Calculated properties

With r2SCAN meta-GGA, we obtain for Ge3C (space group P3m1, No. 156) (remark: doubtful: it includes the strain energy of another functional's geometry) a formation enthalpy of 0.58 eV/atom.
With r²SCAN+rVV10, we obtain for vanadium at the Zr position in ordered BaHf0.5Zr0.5O3 (space group Fm-3m, No. 225) (x_V = 25%) a net spin magnetisation per cell of 1.009 μB and a largest local spin magnetic moment μ_spin of 0.968 μB.
Calculations on the ordered Hf0.5Ti0.5O2(010) surface (space group Pc, No. 7) (t_film = 10.0 Å) with DFT (PBEsol) (remark: doubtful: it includes the strain energy of another functional's geometry) yield a surface energy σ of 1.60 J m-2.
With DFT (PBE), we obtain for the Ba2ZnMoO6(110) surface (space group Fm-3m, No. 225) (t_film = 8.7 Å) an E_vac − E_CBM of 3.80 eV.
Calculations on Br substituting for S (site 3 of 6) in HgZnS2 (space group Cm) (1 in 18) with DFT (PBEsol) yield a substitution energy of 0.65 eV.
Calculations on the Nb4CN2(100) surface (space group I-4m2, No. 119) (t_film = 6.6 Å) with DFT (PBE) (remark: doubtful: it includes the strain energy of another functional's geometry) yield a surface energy σ of 1.68 J m-2.
With rSCAN, we obtain for Hf2Zr2N3 (space group R3m, No. 160) (remark: doubtful) a density of states within about 0.4 eV of the Fermi energy of 0.415 states/eV per atom.
Calculations on the NbVO5(010) surface (space group Cm, No. 8) (t_film = 3.7 Å) with DFT (PBE) yield a VBM depth below vacuum of 6.94 eV.
Calculations on HfZrO4 (space group I-4m2) with DFT (PBE) yield a theoretical largest Eg near the Fermi energy of 4.012 eV and a theoretical energy gap between occupied and unoccupied states of 4.012 eV.
With DFT (PBEsol), we obtain for Li at the Au position (LiAu) (6-fold site) in Cs4Au7Sn2 (space group R-3m, No. 166) (1 in every 14 substituted) a lattice parameter along the a axis of 6.901 Å, a c of 29.04 Å, an average distance from the dopant site to its 6 nearest neighbors of 2.746 Å and a volume change per atom of 0.466 %.
Experiment gives TiO2 (phase not stated) an electron affinity of 4.1 eV. With DFT (PBE), we obtain for the baddeleyite-type TiO2(001) surface (t_film = 10.0 Å) an E_vac − E_CBM of 4.90 eV.
With DFT (PBEsol), we obtain for the CuAlTe2(110) surface (space group I-42d, No. 122) (t_film = 8.5 Å) an E_vac − E_CBM of 4.20 eV.
Calculations on the ScGe(010) surface (space group Cmcm, No. 63) (t_film = 5.1 Å) with DFT-LDA yield an electron work function of 3.23 eV.
Calculations on neutral As on the In site (AsIn) (next to 2 As and 2 Sb) in ordered In0.5Al0.25Ga0.25As0.75Sb0.25 (space group Pm, No. 6) (32-atom cell, chemical potentials of the pure elements) with r2SCAN meta-GGA yield a formation enthalpy of 1.57 eV.
With PBE0@PBE, we obtain for ordered ZnS0.75Te0.25 (space group Amm2, No. 38) a theoretical E_gap of 2.25 eV.
Calculations on Pb at the Si position (PbSi) in ordered Sn0.5Si0.5C (space group R3m, No. 160) (1 in every 7 substituted) with HSE06@PBE yield a theoretical largest Eg near the Fermi energy of 1.935 eV and a theoretical energy gap between occupied and unoccupied states of 1.935 eV.
With MACE-MPA-0 (machine-learned potential), we obtain for a neutral O vacancy (VO) (next to 3 Sn) in Zn2Sn3O8 (space group P6_3mc, No. 186) (26-atom cell, chemical potentials of the pure elements) a formation enthalpy of 4.13 eV.
With DFT (PBE), we obtain for the (100) surface of VCoAg (space group Imm2) (4.5 Å film) (remark: doubtful) an electron work function of 4.06 eV.
Calculations on a two-dimensional crystal of Fe2NiSe3 (space group P2_1/m, No. 11) (1 monolayer) with rev-vdW-DF2 yield a density of states within about 0.2 eV of the Fermi energy of 0.637 states/eV per atom and a largest local spin magnetic moment μ_spin of 0.106 μB.
With DFT (PBEsol), we obtain for In4B2As5P (space group P1) an average P nearest-neighbor distance of 1.953 Å.
Calculations on a neutral interstitial H atom (H_i) in TaMoSe2Te2 (space group P3m1, No. 156) (24-atom supercell) with r²SCAN+rVV10 yield a largest displacement of a host atom of 0.082 Å.
Calculations on a neutral Nb vacancy (next to 2 C and 4 N) in Nb2CN (space group Pmm2) (32-atom cell, from the pure elements) with DFT (PBE) yield a formation enthalpy of 3.95 eV.
With DFT (PBEsol), we obtain for TaVZr2C2N2 (space group Pm, No. 6) an atomic volume of 11.2 Å3/atom.
Experiment gives SrS (Fm-3m) a static permittivity of 9.4. Calculations on rock salt SrS with DFT (PBEsol) yield a total (electronic + ionic) dielectric constant of 11.5.